VCrGe₂ in Pnma by r2SCAN → formation energy -0.1 eV atom⁻¹
Be₂CON₂ in P6₃cm by r2SCAN+rVV10 → formation energy -1.4 eV atom⁻¹
TiPt₆Cu₅ in Cmmm by r2SCAN → formation energy -0.4 eV atom⁻¹
SnSF₂ in P2₁/m by r2SCAN+rVV10 → formation energy -1.8 eV atom⁻¹
Bi₄As₂S₃ in C2/m by r2SCAN+rVV10 → formation energy -0.2 eV atom⁻¹
CrTiF₈ in P1̄ by r2SCAN+U+rVV10 → formation energy -3.1 eV atom⁻¹
RuRe₂O₆ in P321 by r2SCAN → formation energy -1.5 eV atom⁻¹
Mo3BN5 in P1 by r2SCAN → formation energy -0.7 eV atom⁻¹